DFT results

Compound  Space group  System  Theory  Calculated height of the onset of absorption above the band gap [eV]  Refractive index at 589 nm  Birefringence at 589 nm
Sn2TeS  P21/m  gap: HSE06, wavelength: 589, thickness: 500  an independent-particle absorption spectrum (r²SCAN+rVV10, shifted to HSE06's gap)  0.20  5.31  0.956
trigonal potassium tellurate(IV)  P-3, No. 147  gap: HSE06, wavelength: 589, thickness: 500  an independent-particle absorption spectrum (r²SCAN, shifted to HSE06's gap)  0.20  1.73  0.108